Formula  Symmetry  Functional  Formation energy [eV/atom]
Hf5Te4Se4  C2/m  MACE-MPA-0 (machine-learned potential)  -1.0